DFT results

LuNbO3 [Pbcm] / r²SCAN+rVV10 / calculated VBM–CBM gap: 1.66 eV
Mg3NTe2 [P4/nmm] / r²SCAN+rVV10 / volume per atom: 21.6 Å^3/atom
FNbO2 [Cmcm] / r2SCAN / calculated VBM–CBM gap: 2.84 eV; vs observed: FNbO2 (ReO3 type, Pm-3m): optical gap 3.1 eV (diffuse reflectance)
Ag2PtSe3 [P-31m], spin-paired calculation / r²SCAN+rVV10 / heat of formation: -0.21 eV atom⁻¹
Al2GaO6Sc (010) surface [Pna2_1] / r2SCAN / γ_surf: 1.79 J/m2
Br4NaTl [P2_1/c] / r²SCAN+rVV10 / volume per atom: 32.4 Å^3/atom
MgMnN2 [Pnma] / r2SCAN / crystal density: 4.14 g cm⁻³ / energy relative to competing phases: 211 meV atom⁻¹ / energy of cohesion: 4.27 eV atom⁻¹
HgNa2Te2 [I-42d] / r²SCAN+rVV10 / rigidity modulus: 11 GPa / Young modulus: 29 GPa
Nb3S4 [C2/m] / r²SCAN+rVV10 / heat of formation: -1.27 eV atom⁻¹
AlMoNbO7 [P2_1] / r²SCAN+rVV10 / heat of formation: -2.68 eV atom⁻¹
ordered Sr0.6Ca0.4O [P4/nmm] / r2SCAN / crystal density: 4.42 g cm⁻³ / energy relative to competing phases: 28 meV atom⁻¹ / energy of cohesion: 5.42 eV atom⁻¹
CaMg9O15V5 [Cm] / r²SCAN+U / heat of formation: -2.73 eV atom⁻¹
ordered CrSe1.5S0.5 [Pm], double counting: fixed, kelvin: 600 / PBEsol+DMFT at 600 K with a fixed double counting / minimum of the magnetic-ion character at the VBM and at the CBM (DMFT, 0 if gapless or if the gap is set by a wide band): 0.00 %
Al12Na10Ni7O36 [C2/m] / r2SCAN / volume per atom: 10.1 Å^3/atom
Bi2InTe [P-3m1] / r²SCAN+rVV10 / magnetization M: 0.00 μB/atom
Ag2BaO2 [I4_1/amd] / AFQMC on cohesion (with the RPA's size correction) / atomisation energy per atom calculated with AFQMC: 3.89 eV atom⁻¹ / fraction of the cohesive energy due to electron correlation: 54 %
LaO5RuSi [P2_1] / r2SCAN / crystal density: 6.05 g cm⁻³ / energy relative to competing phases: 115 meV atom⁻¹ / energy of cohesion: 6.26 eV atom⁻¹
As2CaHg2 [P-3m1] / r2SCAN / magnetization M: 0.00 μB/atom
AcBaN4NbOZr [P4mm] / r2SCAN / heat of formation: -1.68 eV atom⁻¹
AuFeS4Sr2 [P-1] / r2SCAN / heat of formation: -1.37 eV atom⁻¹
B6W2Zr [R-3m] / r2SCAN / magnetization M: 0.00 μB/atom
CaHgPoTe [R3m], no spin / r²SCAN+rVV10 / heat of formation: -0.76 eV atom⁻¹
B6Co20Ti3 [Fm-3m] / r2SCAN / volume per atom: 9.9 Å^3/atom
ordered Mg1.5Zn0.5Fe2Pd3Al3 [Pmmm], double counting: fixed, bands: r2scan, kelvin: 600 / r²SCAN+DMFT at 600 K with a fixed double counting / minimum of the magnetic-ion character at the VBM and at the CBM (DMFT, 0 if gapless or if the gap is set by a wide band): 0.00 %